DFT-PBEsol gives a neutral H interstitial in GaAl6P4As3 (R3m) (42-atom cell, from the pure elements) a formation energy of 1.55 eV. DFT (LDA) predicts that a neutral Zr vacancy in ZrTeSe4 (C2/m) (36-atom cell, from the pure elements) (remark: doubtful: it includes the strain energy of another functional's geometry) has a formation energy of 6.37 eV. PET-OMat-S (machine-learned potential) gives a neutral tin vacancy defect (VSn) in rock-salt SnAs (No. 225) (in the tin-rich limit, using a cell of 32 atoms) a formation energy of 1.24 eV. DFT (LDA) gives neutral hydrogen in an interstitial position (H_i) in cesium mercury aluminum fluoride (CsHgAlF6) (No. 149) (27-atom supercell, elemental reference states) (remark: doubtful: it includes the strain energy of another functional's geometry) a formation energy of 0.34 eV. DFT-PBEsol gives a neutral scandium vacancy defect (VSc) (site 2 of 3) in scandium copper oxide (Sc6Cu2O) (No. 14) (36-atom supercell, elemental reference states) a formation energy of 2.20 eV. PET-OMAD-S (machine-learned potential) gives a neutral barium vacancy defect (VBa) in barium zinc gallium germanide (Ba2ZnGa4Ge3) (No. 115) (30-atom supercell, elemental reference states) a formation energy of 2.75 eV. vdW-DF2 gives a neutral scandium vacancy defect (VSc) (6-fold site) in scandium aluminum oxide (Sc3AlO6) (No. 12) (40-atom supercell, elemental reference states) (remark: doubtful: it includes the strain energy of another functional's geometry) a formation energy of 11.59 eV. DFT-PBEsol predicts that a neutral tellurium self-interstitial (Te_i) in Zn4HgS3Te2 (No. 8) (30-atom supercell, elemental reference states) has a formation energy of 2.45 eV. r2SCAN+D4 predicts that a neutral cadmium vacancy defect (VCd) (site 2 of 3) in rubidium cadmium arsenide (Rb2Cd5As4) (No. 63) (44-atom supercell, elemental reference states) (remark: doubtful: it includes the strain energy of another functional's geometry) has a formation energy of 1.52 eV. DFT-PBEsol predicts that neutral lithium in an interstitial position (Li_i) in strontium indium tantalum oxide (Sr2InTaO6) (No. 12) (30-atom supercell, elemental reference states) has a formation energy of 2.17 eV. hybrid DFT (HSE06) gives a neutral antimony vacancy defect (VSb) (next to 1 Al and 3 In) in Al4In4As5Sb3 (No. 8) (32-atom supercell, elemental reference states) (remark: doubtful: it includes the strain energy of another functional's geometry) a formation energy of 2.36 eV. WC gives a neutral Ag interstitial in Cs2ScAgF6 (Fm-3m) (40-atom cell, from the pure elements) (remark: doubtful: it includes the strain energy of another functional's geometry) a formation energy of 4.15 eV. DFT (r2SCAN) predicts that a neutral S vacancy (site 1 of 4) in Cd4HgS4Se (Cm) (30-atom cell, from the pure elements) has a formation energy of 3.05 eV. hybrid DFT (HSE06) predicts that a neutral sulfur vacancy defect (VS) in Cu3AsS4 (No. 215) (32-atom supercell, elemental reference states) (remark: doubtful: it includes the strain energy of another functional's geometry) has a formation energy of 0.62 eV. rev-vdW-DF2 predicts that neutral antisite bismuth on the silver sublattice (BiAg) in AgCuIn2Bi2 intermetallic (No. 22) (36-atom supercell, elemental reference states) (remark: doubtful: it includes the strain energy of another functional's geometry) has a formation energy of 1.27 eV. rVV10 gives neutral antisite boron on the gallium sublattice (BGa) in GaB2NAs2 (No. 156) (54-atom supercell, elemental reference states) (remark: doubtful: it includes the strain energy of another functional's geometry) a formation energy of 1.20 eV. DFT (r2SCAN) gives neutral antisite ruthenium on the platinum sublattice (RuPt) (next to 8 Pt and 4 Ru) in Ru4Pt3 intermetallic (No. 139) (in the ruthenium-rich limit, using a cell of 35 atoms) a formation energy of 0.36 eV. DFT (r2SCAN) predicts that a neutral sodium vacancy defect (VNa) in potassium sodium mercury bromide (KNaHg2Br6) (No. 148) (40-atom supercell, elemental reference states) has a formation energy of 4.63 eV. SevenNet-0 (machine-learned potential) gives a neutral oxygen vacancy defect (VO) (site 1 of 3) in BiBaBO4 (No. 2) (28-atom supercell, elemental reference states) a formation energy of 4.89 eV. DFT (r2SCAN) predicts that a neutral bismuth self-interstitial (Bi_i) in iridium bismuth oxide (Ir2BiO6) (No. 162) (27-atom supercell, elemental reference states) (remark: not the ground state) has a formation energy of 2.16 eV. hybrid DFT (HSE06) predicts that a neutral phosphorus vacancy defect (VP) (next to 3 Al and 1 Ga) in indium gallium aluminum phosphide (InGa2Al3P6) (No. 156) (48-atom supercell, elemental reference states) (remark: doubtful: it includes the strain energy of another functional's geometry) has a formation energy of 4.36 eV. DFT-PBEsol predicts that a neutral nitrogen vacancy defect (VN) (next to 3 Hf and 3 Y) in yttrium hafnium nitride (Y2HfN3) (No. 164) (24-atom supercell, elemental reference states) has a formation energy of 4.14 eV. SOGGA gives a neutral zirconium vacancy defect (VZr) (site 2 of 2) in zirconium gold tin carbide (Zr4AuSnC2) (No. 187) (32-atom supercell, elemental reference states) (remark: doubtful: it includes the strain energy of another functional's geometry) a formation energy of 4.88 eV. hybrid DFT (HSE06) gives a neutral gallium vacancy defect (VGa) (site 3 of 3) in Sr2IrPt3Ga4 intermetallic (No. 115) (30-atom supercell, elemental reference states) (remark: doubtful: it includes the strain energy of another functional's geometry) a formation energy of 2.44 eV.